Computed values

compound & symmetry & case & theory & strain energy Es [meV per atom] & uniaxial tensile stress (negative in compression) [GPa] \\
\hline
Ag₂GeS₃ & Cmc2₁ & under uniaxial strain of -1.2% in the [010] direction & SOGGA & 0.459 & -0.543 \\